HSE06 (relaxed in HSE06) + transition-state theory with r2SCAN prefactors run on V_O defect in amorphous Ga-Zn oxide, Ga/Zn = 2/1, per-site values, averaged (remark: a learned potential made the glass; not checked against measurements; in r2SCAN it would probably ionise first at most sites; a larger cell would probably lower r2SCAN's barrier at some sites) finished: log10 of the lowest-barrier hop's rate per second (charge 0, the vacancy moves, at 100 °C) = -11.1, log10 of the lowest-barrier hop's rate per second (charge 0, the vacancy moves, at 400 °C) = 0.0
r2SCAN + transition-state theory run on (N2)_i in amorphous In–Ga–Zn–O (In:Ga:Zn = 2:3:1), average over sites adjacent to voids (remark: a learned potential made the glass; not checked against measurements; a lower hop is often missed; one hop doesn't show how mobile it is) finished: log10 of the lowest-barrier hop's rate per second (charge 0, N2 moves to another place, at 100 °C) = -15.4, log10 of the lowest-barrier hop's rate per second (charge 0, N2 moves to another place, at 250 °C) = -7.4, log10 of the lowest-barrier hop's rate per second (charge 0, N2 moves to another place, at 400 °C) = -2.9
DD-PBE0 + transition-state theory with r2SCAN prefactors run on an O vacancy in amorphous Ga-Zn oxide (Ga:Zn = 5:1), mean over sites (remark: a learned potential made the glass; not checked against measurements; leaves out hops that are too fast for the theory, which lowers the mean) finished: log10 of the lowest-barrier hop's rate per second (charge +2, the vacancy moves, at 100 °C) = 3.2
DD-PBE0 + transition-state theory with r2SCAN prefactors run on amorphous In2O3 containing an H_i defect, per-site values, averaged (remark: a learned potential made the glass; not checked against measurements; in r2SCAN it would probably ionise first at some sites; a larger cell would probably lower r2SCAN's barrier at some sites) finished: log10 of the lowest-barrier hop's rate per second (charge -1, H moves among the metals, at 100 °C) = 3.4, log10 of the lowest-barrier hop's rate per second (charge -1, H moves among the metals, at 250 °C) = 6.2, log10 of the lowest-barrier hop's rate per second (charge -1, H moves among the metals, at 400 °C) = 7.7